First-principles data

According to PBEsol, a 2D sheet of tin monoselenide (SnSe) has an electron affinity of 3.49 eV.